DFT results

Crystal  Space group  System  Method  Remark  Result
C9H5N3  P21/c, monoclinic  vacant N site (VN), Wyckoff position 4e at (0.38, 0.04, 0.66)  r2SCAN+rVV10 with HSE06 band edges  -  zero-phonon line (ZPL) for hole capture at q = -1 2.14 eV; Franck–Condon shift for hole capture at charge -1 0.23 eV; ⟨ħω⟩ (h⁺ capture, initial q = -1) 108 meV; classical barrier height E_b for nonradiative h⁺ capture at q = -1 3.96 eV; vertical emission energy for radiative hole capture by the -1 state 1.91 eV; PL FWHM (300 K, hole capture, initial charge -1) 0.38 eV
Be5Te3Se2  I-4m2  Co on Be's site, site 4e at 0 0 0.2  r2SCAN with HSE06 band edges  further charges may be stable  zero-phonon line (ZPL) for hole capture at q = -1 1.77 eV; Franck–Condon shift for hole capture at charge -1 0.19 eV; ⟨ħω⟩ (h⁺ capture, initial q = -1) 44 meV; Huang–Rhys factor (lower bound) for hole capture in the -1 charge state 4.2; classical barrier height E_b for nonradiative h⁺ capture at q = -1 3.36 eV; vertical emission energy for radiative hole capture by the -1 state 1.58 eV